Relaxed structures from a DFT study of these cases:
- N on O's site with added H near the interface of amorphous Al2O3 on amorphous InGa3Zn2O8
- N on O's site near the interface of amorphous Al2O3 on amorphous InGa3Zn2O8

They can include metastable forms and reference structures, such as a clean host or a free molecule. Learned potentials proposed many of the starting structures, and made any amorphous part.

A periodic cell (Al52Ga30HIn10NO157Zn20, charge +3, net moment 1 μB), relaxed in r2SCAN:
271
Lattice="11 0 0 0 11 0 0 0 25.3497" pbc="T T T"
O 0.441 9.979 0.233
In 2.584 3.891 0.301
Ga 5.554 5.257 0.344
O 8.01 9.26 0.272
Zn 3.726 0.765 0.76
Ga 9.724 9.163 0.832
O 9.136 5.365 0.864
Zn 8.096 0.955 1.014
O 6.442 6.81 0.958
O 5.935 3.386 1.131
In 0.026 6.224 1.234
Ga 3.316 7.344 1.233
O 9.152 2.699 1.349
O 3.857 5.48 1.289
O 1.531 7.813 1.346
Zn 0.159 2.949 1.551
O 0.521 1.052 1.699
O 3.118 2.442 1.722
O 3.398 10.189 1.822
Zn 1.512 9.961 1.891
O 9.15 10.651 2.059
O 6.571 0.743 2.242
Zn 8.127 6.516 2.207
O 9.865 7.839 2.223
O 0.82 4.564 2.375
Ga 6.103 2.442 2.672
O 4.069 7.811 2.874
Zn 9.142 3.644 2.997
Ga 10.405 0.496 3.125
Zn 4.314 4.806 3.189
In 7.363 10.089 3.249
O 7.354 8.058 3.316
Ga 2.868 2.142 3.507
O 6.058 5.55 3.451
Ga 5.721 7.355 3.622
O 0.422 9.925 3.59
Ga 3.872 10.016 3.57
O 9.027 5.378 3.704
Ga 10.643 8.175 3.842
O 4.674 2.812 3.889
O 7.416 2.93 3.918
O 10.03 2.038 4.079
Ga 1.27 4.95 4.125
O 0.936 6.86 4.053
O 2.844 0.489 4.202
O 5.529 9.993 4.331
Zn 2.76 7.374 4.479
O 1.798 3.108 4.61
O 3.132 5.416 4.671
O 8.621 10.901 4.79
In 7.464 4.935 4.944
Ga 8.172 1.677 5.146
O 3.132 9.103 5.141
Zn 1.618 10.357 5.18
O 5.266 7.397 5.48
O 9.971 8.169 5.529
Ga 5.318 2.675 5.678
Zn 10.68 2.947 5.732
O 0.477 4.763 5.854
Ga 5.17 9.187 5.997
O 5.868 4.381 6.12
O 6.586 1.491 6.205
Zn 4.564 5.808 6.199
Zn 10.663 6.454 6.222
O 8.864 2.844 6.419
O 8.693 5.881 6.467
In 8.902 9.692 6.504
O 0.386 10.316 6.633
In 2.297 3.871 6.659
O 3.836 2.422 6.758
O 6.896 9.248 6.859
O 0.783 2.513 7.409
O 1.17 7.11 7.361
O 4.588 10.271 7.414
H 7.251 6.681 7.451
N 8.166 6.244 7.628
Ga 0.484 8.744 7.71
Zn 1.139 0.638 7.753
O 3.595 5.208 7.801
O 8.377 0.2 8.124
In 7.669 2.392 8.124
Ga 6.441 10.514 8.136
O 9.727 8.81 8.308
Ga 4.219 1.638 8.377
Zn 2.555 6.759 8.702
O 2.826 0.547 8.813
O 5.937 1.23 8.844
Ga 3.4 9.67 8.781
O 6.718 4.134 8.874
O 4.085 7.987 8.881
O 1.554 9.366 9.037
Ga 10.988 2.81 9.093
Ga 4.968 4.551 9.08
O 9.274 3.325 9.411
Zn 8.379 5.191 9.379
O 10.92 0.911 9.537
O 4.025 3.043 9.608
O 1.306 3.923 9.773
Ga 9.262 7.896 9.842
Ga 9.269 10.974 9.784
O 6.278 9.812 9.863
O 10.078 6.27 10
O 7.638 7.053 10.088
In 5.715 7.856 10.209
Zn 1.532 10.961 10.314
O 4.875 5.834 10.379
O 8.101 1.077 10.696
O 2.087 6.745 10.727
Zn 6.26 0.496 10.811
Ga 2.652 3.136 10.816
O 9.639 9.46 10.894
O 2.992 9.762 11.112
In 0.426 5.35 11.172
O 2.129 1.502 11.436
In 9.043 2.607 11.69
Ga 3.647 6.068 11.7
Ga 2.108 8.341 11.854
Zn 7.625 6.343 12.012
O 10.861 3.5 12.058
O 3.122 4.348 12.138
O 8.121 4.508 12.149
O 5.098 1.133 12.171
O 5.918 7.431 12.246
Zn 3.528 0.125 12.451
O 10.162 0.971 12.79
Ga 9.783 9.149 12.77
Ga 0.928 1.346 12.867
O 0.541 8.296 12.879
O 3.317 7.396 12.956
O 8.437 7.9 13.014
O 0.599 5.602 13.244
Ga 6.12 1.819 13.513
O 1.88 10.844 13.467
O 7.969 2.102 13.65
Ga 6.699 8.461 13.564
O 5.949 3.656 13.67
Al 0.14 4.003 13.847
Zn 4.077 4.012 13.764
Al 7.797 4.05 13.848
O 6.575 10.248 13.837
O 1.343 2.676 13.99
Al 0.702 7.032 14.199
O 9.716 10.014 14.391
Ga 9.392 0.924 14.596
O 9.509 3.975 14.574
O 7.483 5.599 14.753
Al 3.728 7.452 14.794
O 4.212 5.672 14.941
O 5.796 7.629 15.054
O 3.391 9.248 15.059
O 5.529 1.4 15.245
O 2.071 6.773 15.234
O 10.337 7.254 15.245
Al 2.01 10.391 15.159
Al 6.492 10.909 15.446
O 3.285 3.399 15.524
Al 5.875 5.793 15.612
Al 8.789 6.47 15.692
Al 1.497 2.453 15.793
O 0.821 4.249 15.773
Al 2.511 5.104 15.823
Al 9.975 8.958 15.825
O 10.563 1.87 15.856
O 8.125 0.341 15.98
O 2.323 0.89 16.013
O 8.324 8.212 16.069
O 0.674 9.598 16.065
Al 4.796 2.732 16.237
Al 9.883 3.547 16.368
O 5.853 4.146 16.508
O 5.767 9.776 16.548
Al 6.663 8.209 16.724
Al 4.105 9.295 16.699
O 8.184 2.851 16.945
O 9.09 5.173 16.895
O 4.118 7.576 16.956
O 6.796 6.374 17.15
Al 7.423 4.41 17.335
Al 8.117 1.208 17.532
O 2.655 5.266 17.565
O 2.964 10.123 17.634
O 4.361 1.916 17.696
O 1.641 2.533 17.743
Al 1.181 9.556 17.81
Al 2.757 0.953 17.907
Al 2.983 6.926 18.138
O 10.434 3.444 18.21
O 1.519 7.886 18.244
O 6.661 0.602 18.346
O 10.36 9.087 18.29
Al 1.385 4.276 18.412
O 7.028 8.543 18.439
O 1.054 0.189 18.597
O 9.492 0.804 18.571
Al 0.06 1.783 18.59
O 0.317 5.648 18.799
Al 7.423 6.844 18.894
Al 9.619 4.995 19.011
Al 10.903 7.404 19.046
O 7.674 4.699 19.062
O 9.156 6.795 19.102
Al 5.213 1.512 19.207
Al 6.555 10.045 19.369
Al 9.611 10.232 19.454
O 3.495 0.852 19.705
O 3.658 6.774 19.741
O 4.961 9.28 19.765
O 2.242 4.129 20.034
O 6.14 6.401 20.027
O 6.03 2.879 20.111
O 0.694 1.886 20.276
O 8.09 9.992 20.309
Al 6.323 4.664 20.427
Al 1.246 0.121 20.493
O 5.813 0.419 20.626
Al 5.106 7.748 20.688
O 2.336 9.656 20.653
Al 4.006 10.428 20.742
O 9.911 4.645 20.77
Al 3.17 5.466 20.785
O 0.317 7.479 20.77
O 10.652 10.37 20.831
Al 1.629 2.961 21.25
Al 6.628 1.768 21.44
O 4.623 4.698 21.472
Al 0.29 5.745 21.524
Al 1.937 8.083 21.578
O 6.473 8.295 21.791
O 8.345 2.123 21.871
O 7.381 4.798 21.901
O 2.035 6.224 21.86
Al 8.924 3.861 21.995
O 3.841 8.011 22.007
Al 7.789 9.389 21.964
O 1.298 0.379 22.304
O 3.002 2.392 22.275
O 0.821 4.018 22.332
Al 10.883 10.152 22.607
O 4.17 10.788 22.59
Al 4.361 3.43 22.672
O 9.367 8.997 22.717
O 5.79 2.427 22.838
O 7.259 10.901 22.933
O 10.402 5.986 23.04
Al 2.776 0.782 23.082
O 1.091 8.817 23.086
Al 6.863 5.754 23.291
Al 8.569 1.145 23.393
Al 9.601 7.43 23.545
Al 4.419 7.836 23.632
O 9.479 3.688 23.699
Al 5.596 10.676 23.716
O 10.155 0.467 23.843
Al 0.16 4.335 23.902
O 5.297 6.318 23.918
O 7.902 7.033 23.905
O 4.303 3.683 24.441
O 5.59 9.003 24.358
O 6.895 4.425 24.533
O 2.313 0.694 24.746
O 7.703 1.917 24.738
Al 5.938 2.591 24.715
O 3.087 7.937 24.806
Al 1.26 8.42 24.835
O 5.242 0.916 24.929
O 0.676 2.776 24.98
O 1.178 5.299 25.027
O 10.52 7.754 25.019
Al 0.57 0.87 25.131
Al 6.933 8.026 25.089
Ga 8.539 3.848 25.315

A periodic cell (Al52Ga30HIn10NO157Zn20, charge +2), relaxed in r2SCAN:
271
Lattice="11 0 0 0 11 0 0 0 25.3497" pbc="T T T"
Ga 8.406 3.805 0.165
O 7.885 9.378 0.251
O 0.309 9.901 0.271
In 2.571 3.905 0.402
Zn 7.569 0.338 0.699
Zn 3.636 0.708 0.698
Ga 5.622 5.201 0.933
Ga 9.619 9.087 0.904
O 5.916 7.159 0.958
Ga 3.285 7.292 1.048
O 3.752 5.48 1.146
O 5.804 3.173 1.191
O 8.956 5.363 1.16
In 10.949 6.158 1.196
O 1.456 7.725 1.224
O 9.104 2.706 1.502
O 0.452 0.965 1.74
O 3.003 2.33 1.714
Zn 0.059 2.863 1.656
O 3.329 10.187 1.831
Zn 1.482 9.786 1.885
O 9.043 10.527 2.133
O 6.368 0.416 2.24
O 9.888 7.78 2.315
O 0.776 4.505 2.366
Ga 6.082 2.158 2.653
Zn 8.343 6.414 2.709
O 3.941 7.816 2.731
O 6.049 5.403 2.811
Ga 10.344 0.386 3.11
Zn 8.853 3.668 3.085
Ga 5.673 7.241 3.051
O 7.324 7.92 3.344
In 7.355 9.966 3.42
Ga 2.825 2.038 3.491
Ga 3.913 9.937 3.538
O 0.434 9.852 3.616
O 4.666 2.603 3.902
O 7.335 2.644 3.933
Zn 4.709 4.624 3.852
Ga 10.758 8.086 3.929
O 1.043 6.773 3.965
Ga 1.226 4.878 4.12
O 10.037 1.865 4.209
O 8.968 5.205 4.153
O 2.935 0.413 4.251
Zn 2.903 7.182 4.352
O 5.517 9.802 4.414
O 1.717 2.971 4.603
O 3.107 5.181 4.798
O 8.641 10.758 4.901
O 5.068 7.111 5.049
Ga 8.311 1.583 5.12
O 3.093 8.95 5.099
Zn 1.681 10.304 5.149
Ga 5.448 2.565 5.612
O 10.045 8.078 5.602
O 5.917 4.372 5.724
Zn 10.806 2.845 5.754
O 0.486 4.725 5.875
In 7.964 4.78 5.9
Ga 4.878 8.794 5.957
O 6.654 1.285 6.108
Zn 4.644 5.823 6.305
O 8.838 2.867 6.438
H 7.22 7.674 6.495
In 2.388 3.869 6.569
Zn 10.633 6.372 6.555
In 9.391 9.814 6.613
O 0.577 10.282 6.693
O 4.02 2.491 6.789
N 6.572 8.271 7.008
O 4.628 10.353 7.054
O 8.909 5.913 7.284
O 7.385 9.446 7.336
Ga 6.317 10.963 7.37
O 0.927 2.478 7.456
O 1.232 6.995 7.525
Zn 1.402 0.602 7.826
O 3.736 5.105 7.802
Ga 0.821 8.707 7.827
O 8.876 0.41 8.038
O 4.081 7.971 8.055
In 7.99 2.349 8.419
Ga 4.369 1.856 8.472
O 10.076 8.937 8.472
O 6.925 4.229 8.589
O 6.108 1.252 8.715
Ga 3.808 9.76 8.711
Zn 2.755 6.715 8.762
O 3.099 0.662 8.863
Ga 5.193 4.63 9.036
O 1.939 9.526 8.961
Zn 8.715 5.319 9.108
In 5.979 7.811 9.126
Ga 0.262 2.823 9.199
O 9.537 3.399 9.459
O 0.189 0.95 9.69
O 5.475 9.768 9.697
Ga 9.526 0.011 9.767
O 4.38 3.151 9.774
O 1.565 3.99 9.81
O 7.789 7.155 9.899
Ga 9.457 7.973 9.914
O 4.97 6.139 10.027
O 10.2 6.331 10.145
Zn 1.847 0.046 10.381
O 8.166 1.126 10.517
Zn 6.284 0.316 10.608
O 2.298 6.868 10.735
Ga 2.932 3.306 10.911
O 9.653 9.538 10.974
In 0.699 5.443 11.201
O 2.998 9.809 11.295
O 2.346 1.686 11.508
In 9.123 2.644 11.694
Zn 7.678 6.322 11.776
Ga 4.236 6.384 11.772
O 10.939 3.596 12.03
Ga 2.173 8.349 11.952
O 5.256 1.074 12.064
O 8.117 4.494 12.1
O 3.462 4.643 12.069
O 5.926 7.074 12.283
Zn 3.667 0.135 12.549
O 10.234 1.055 12.786
Ga 1.018 1.456 12.826
Ga 9.77 9.129 12.838
O 8.398 7.877 12.904
O 0.552 8.326 12.93
O 3.41 7.504 13.057
O 0.672 5.663 13.287
Ga 6.145 1.89 13.418
Ga 6.641 8.303 13.513
O 1.939 10.98 13.494
O 7.995 2.134 13.595
O 5.958 3.706 13.658
Al 0.145 4.076 13.838
Zn 4.082 4.138 13.793
Al 7.795 4.118 13.816
O 6.516 10.099 13.764
O 1.353 2.772 13.996
Al 0.7 7.089 14.264
O 9.691 10.037 14.428
Ga 9.408 0.956 14.575
O 9.507 4.041 14.552
O 7.471 5.643 14.755
Al 3.721 7.528 14.884
O 4.18 5.726 15.02
O 5.495 1.393 15.126
O 5.758 7.638 15.08
O 3.396 9.337 15.111
Al 2.02 10.476 15.162
O 2.061 6.847 15.306
O 10.312 7.306 15.283
Al 6.457 10.877 15.322
O 3.282 3.447 15.514
Al 5.862 5.812 15.622
Al 8.761 6.515 15.706
O 10.544 1.924 15.838
Al 1.489 2.524 15.794
O 0.812 4.308 15.801
O 8.059 0.396 15.901
Al 2.509 5.157 15.85
Al 9.958 9.012 15.939
O 2.312 0.968 16.032
O 0.687 9.663 16.037
O 8.28 8.241 16.078
Al 4.794 2.728 16.179
Al 9.841 3.589 16.355
O 5.839 4.149 16.473
O 5.763 9.824 16.526
Al 6.622 8.238 16.732
Al 4.099 9.384 16.756
O 8.145 2.892 16.935
O 9.03 5.206 16.902
O 4.079 7.66 16.995
O 6.728 6.397 17.165
Al 7.366 4.439 17.354
Al 8.041 1.235 17.471
O 2.632 5.311 17.594
O 4.367 1.968 17.669
O 2.94 10.217 17.659
O 1.611 2.594 17.751
Al 1.183 9.636 17.775
Al 2.744 1.047 17.914
Al 2.925 6.983 18.147
O 10.264 9.137 18.113
O 10.392 3.49 18.178
O 1.472 7.973 18.238
O 6.612 0.648 18.327
Al 1.291 4.346 18.373
O 9.44 0.838 18.483
Al 0 1.829 18.544
O 6.935 8.564 18.457
O 0.98 0.237 18.579
O 0.217 5.737 18.616
Al 7.339 6.861 18.922
Al 9.552 5.067 18.953
Al 10.836 7.451 18.966
O 7.596 4.793 19.076
O 9.084 6.876 19.079
Al 5.207 1.587 19.212
Al 6.472 10.094 19.366
Al 9.542 10.269 19.352
O 3.469 0.959 19.679
O 4.833 9.366 19.673
O 3.553 6.814 19.769
O 6.028 2.941 20.136
O 2.028 4.242 20.067
O 6.061 6.466 20.094
O 0.578 1.918 20.249
O 8.043 10.082 20.235
Al 1.104 0.165 20.474
Al 6.247 4.726 20.521
O 5.794 0.485 20.62
O 2.224 9.746 20.612
O 9.879 4.696 20.676
O 0.274 7.511 20.688
Al 5.005 7.846 20.653
Al 3.896 10.504 20.682
Al 3.048 5.516 20.829
O 10.546 10.349 20.769
Al 1.445 3.028 21.242
O 4.484 4.664 21.446
Al 6.652 1.835 21.469
Al 0.145 5.825 21.528
Al 1.833 8.148 21.536
O 6.332 8.565 21.685
O 1.893 6.257 21.925
O 3.7 8.136 21.927
Al 7.704 9.556 21.899
O 8.336 2.333 21.951
O 7.282 4.891 22.033
Al 8.961 4.195 22.128
O 1.125 0.413 22.28
O 2.817 2.435 22.253
O 0.565 3.996 22.379
O 4.039 10.902 22.505
Al 10.736 10.182 22.578
Al 4.24 3.4 22.665
O 9.21 9.057 22.71
O 5.724 2.459 22.848
O 9.9 6.017 22.782
O 7.208 0.074 22.873
Al 2.608 0.81 23.049
O 0.924 8.835 23.041
Al 8.544 1.338 23.435
Al 6.686 5.766 23.462
Al 9.355 7.471 23.523
Al 4.301 7.906 23.538
Al 5.49 10.766 23.558
O 5.125 6.406 23.685
O 10.055 0.477 23.872
O 9.376 3.729 23.9
Al 0.136 3.971 24.043
O 7.7 7.108 24.041
O 5.463 9.121 24.237
O 4.137 3.484 24.429
O 2.206 0.541 24.712
O 2.957 8.017 24.691
O 7.61 1.922 24.843
Al 5.788 2.586 24.754
O 6.746 4.541 24.81
Al 1.128 8.402 24.779
O 5.218 0.852 24.927
O 1.01 5.164 25.004
O 10.351 7.7 24.984
O 0.633 2.601 25.058
Al 6.704 8.167 25.089
Al 0.483 0.755 25.195

A periodic cell (Al52Ga30HIn10NO157Zn20, charge +2), relaxed in r2SCAN:
271
Lattice="11 0 0 0 11 0 0 0 25.3497" pbc="T T T"
Ga 8.437 3.841 0.154
O 7.921 9.413 0.235
O 0.318 9.927 0.218
In 2.61 3.974 0.399
Zn 7.701 0.419 0.691
Zn 3.644 0.768 0.671
Ga 9.652 9.098 0.879
Ga 5.652 5.234 0.96
O 5.992 7.185 0.964
O 8.983 5.391 1.145
O 3.789 5.55 1.124
Ga 3.288 7.355 1.064
O 5.838 3.237 1.197
In 10.975 6.179 1.173
O 1.462 7.758 1.201
O 9.139 2.724 1.478
Zn 0.108 2.877 1.647
O 0.476 0.97 1.73
O 3.036 2.382 1.687
O 3.331 10.16 1.681
Zn 1.465 9.902 1.844
O 9.104 10.567 2.08
O 6.479 0.537 2.189
O 0.819 4.535 2.341
O 9.919 7.8 2.304
Ga 6.132 2.242 2.673
Zn 8.374 6.445 2.705
O 3.983 7.861 2.743
O 6.076 5.461 2.849
Ga 5.725 7.306 3.022
Ga 10.362 0.408 3.132
Zn 8.93 3.648 3.09
O 7.372 7.986 3.334
In 7.41 10.034 3.338
Ga 3.867 9.933 3.398
Ga 2.891 2.115 3.472
O 0.458 9.875 3.59
O 4.717 2.67 3.92
O 1.152 6.834 3.93
Ga 10.839 8.099 3.896
O 7.373 2.704 3.992
Zn 4.805 4.741 4.021
O 2.906 0.435 4.101
Ga 1.3 4.946 4.084
O 9.024 5.218 4.12
O 10.049 1.934 4.173
O 5.514 9.979 4.196
Zn 3.013 7.219 4.494
O 1.773 3.027 4.58
O 3.135 5.247 4.807
O 8.737 10.785 4.826
O 3.164 9.049 5.044
O 5.16 7.253 5.137
Zn 1.714 10.351 5.114
Ga 8.34 1.583 5.154
Ga 5.489 2.584 5.634
O 10.132 8.039 5.582
Zn 10.89 2.874 5.677
Ga 5.08 9.038 5.739
O 5.956 4.42 5.789
O 0.517 4.761 5.827
In 8.03 4.766 5.851
O 6.682 1.304 6.154
O 8.886 2.841 6.486
In 2.466 3.986 6.535
In 9.029 9.515 6.512
Zn 5.095 6.027 6.631
Zn 10.624 6.329 6.567
O 6.958 9.246 6.637
O 0.567 10.334 6.627
O 4.024 2.512 6.765
O 4.673 10.311 7.085
O 8.894 5.894 7.29
O 0.96 2.525 7.383
Ga 6.472 10.866 7.408
O 1.208 7.059 7.451
H 6.078 8.016 7.637
Zn 1.449 0.662 7.655
Ga 0.768 8.788 7.685
O 3.708 5.145 7.864
O 8.468 0.16 7.986
N 5.511 7.306 8.128
O 4.125 7.877 8.191
Ga 4.335 1.823 8.427
In 7.897 2.332 8.4
O 10.003 8.995 8.437
O 6.048 1.214 8.723
O 6.853 4.199 8.693
Zn 2.603 6.676 8.73
Ga 3.867 9.738 8.703
O 3.055 0.608 8.795
O 2.01 9.34 8.893
Ga 0.179 2.756 9.078
Ga 5.117 4.645 9.115
Zn 8.602 5.313 9.109
O 0.083 0.846 9.477
O 9.476 3.331 9.454
Ga 9.454 10.863 9.62
O 4.282 3.097 9.764
O 1.456 3.887 9.805
O 5.462 9.778 9.79
O 10.351 6.272 9.917
Ga 9.575 7.906 9.903
O 7.941 7.066 10.064
In 5.984 7.791 10.196
Zn 1.736 10.903 10.221
O 4.916 5.907 10.419
O 8.171 1.04 10.472
Zn 6.252 0.386 10.601
O 2.182 6.764 10.764
Ga 2.803 3.133 10.855
O 9.742 9.481 10.96
In 0.544 5.285 11.2
O 2.943 9.75 11.239
O 2.216 1.507 11.416
In 9.105 2.535 11.674
Ga 3.721 6.095 11.754
Zn 7.86 6.339 12.017
Ga 2.145 8.329 11.966
O 5.205 1.061 12.082
O 10.914 3.455 12.082
O 8.202 4.471 12.134
O 3.148 4.383 12.181
O 6.124 7.401 12.225
Zn 3.595 0.118 12.456
O 10.202 0.907 12.783
Ga 0.972 1.365 12.82
Ga 9.868 9.217 12.86
O 3.437 7.421 12.996
O 0.583 8.304 12.977
O 8.568 7.902 13.068
O 0.548 5.621 13.27
Ga 6.159 1.797 13.44
O 1.931 10.906 13.486
O 8.009 2.077 13.594
O 5.99 3.64 13.614
Ga 6.803 8.43 13.595
Zn 4.132 4.025 13.786
Al 7.825 4.045 13.824
O 6.638 10.22 13.82
Al 0.153 4.002 13.879
O 1.344 2.666 13.999
Al 0.678 7.03 14.277
O 9.748 10.023 14.508
Ga 9.428 0.912 14.623
O 9.511 3.953 14.59
O 7.51 5.615 14.723
Al 3.767 7.481 14.839
O 4.237 5.683 14.953
O 5.809 7.634 15.048
O 3.433 9.284 15.074
O 5.526 1.396 15.176
O 2.103 6.78 15.229
Al 2.057 10.432 15.155
O 10.364 7.262 15.379
Al 6.499 10.908 15.411
O 3.308 3.411 15.509
Al 5.904 5.801 15.59
O 0.852 4.273 15.749
Al 8.781 6.498 15.717
Al 1.512 2.475 15.793
Al 2.544 5.114 15.819
O 10.566 1.885 15.882
O 8.102 0.393 15.968
O 2.353 0.928 16.026
Al 10.009 8.977 16.003
O 0.751 9.615 16.046
O 8.302 8.227 16.075
Al 4.816 2.723 16.205
Al 9.833 3.543 16.38
O 5.865 4.145 16.457
O 5.784 9.792 16.532
Al 6.653 8.216 16.739
Al 4.123 9.335 16.727
O 9.042 5.176 16.903
O 8.149 2.876 16.978
O 4.103 7.609 16.956
O 6.76 6.38 17.146
Al 7.376 4.433 17.366
Al 8.067 1.229 17.529
O 2.657 5.284 17.563
O 2.991 10.184 17.647
O 4.385 1.967 17.689
O 1.641 2.574 17.734
Al 1.239 9.615 17.775
Al 2.777 1.017 17.91
Al 2.955 6.95 18.13
O 10.29 9.124 18.089
O 10.423 3.472 18.174
O 1.506 7.946 18.224
O 6.62 0.625 18.33
Al 1.323 4.325 18.366
O 9.476 0.828 18.51
Al 0.036 1.809 18.531
O 6.963 8.543 18.461
O 1.023 0.219 18.562
O 0.247 5.717 18.592
Al 9.582 5.055 18.942
Al 7.37 6.843 18.93
Al 10.871 7.427 18.95
O 7.615 4.797 19.082
O 9.117 6.864 19.056
Al 5.221 1.571 19.227
Al 6.493 10.072 19.377
Al 9.575 10.248 19.351
O 3.484 0.933 19.681
O 3.582 6.798 19.75
O 4.852 9.352 19.663
O 6.049 2.932 20.131
O 2.06 4.234 20.053
O 6.082 6.459 20.091
O 0.619 1.91 20.231
O 8.074 10.082 20.228
Al 1.145 0.157 20.461
Al 6.26 4.719 20.529
O 5.814 0.474 20.623
Al 5.032 7.839 20.649
O 2.248 9.729 20.594
O 9.906 4.696 20.664
O 0.301 7.501 20.668
Al 3.922 10.481 20.688
Al 3.073 5.512 20.82
O 10.588 10.337 20.754
Al 1.473 3.023 21.232
O 4.509 4.666 21.436
Al 6.673 1.828 21.474
Al 0.173 5.821 21.521
Al 1.855 8.144 21.527
O 6.365 8.578 21.658
O 8.358 2.354 21.925
O 1.921 6.257 21.913
O 3.728 8.142 21.915
Al 7.727 9.575 21.899
O 7.302 4.906 22.028
Al 8.977 4.211 22.116
O 2.847 2.443 22.242
O 1.16 0.414 22.26
O 0.596 4.003 22.363
O 4.062 10.902 22.504
Al 10.765 10.192 22.567
Al 4.264 3.413 22.664
O 9.236 9.077 22.701
O 5.75 2.48 22.84
O 9.921 6.028 22.763
O 7.229 0.107 22.855
Al 2.636 0.821 23.037
O 0.947 8.836 23.021
Al 8.575 1.38 23.415
Al 6.711 5.788 23.458
Al 9.384 7.486 23.505
Al 4.327 7.931 23.534
Al 5.514 10.799 23.569
O 5.152 6.433 23.666
O 10.078 0.509 23.84
O 9.401 3.743 23.88
Al 0.162 3.983 24.028
O 7.728 7.134 24.023
O 5.499 9.145 24.224
O 4.164 3.52 24.422
O 2.214 0.575 24.692
O 2.984 8.045 24.681
O 7.638 1.965 24.817
Al 5.817 2.628 24.754
O 6.774 4.571 24.804
Al 1.157 8.423 24.766
O 5.227 0.902 24.912
O 1.035 5.187 24.974
O 10.376 7.713 24.965
O 0.642 2.622 25.05
Al 6.746 8.198 25.079
Al 0.493 0.785 25.17
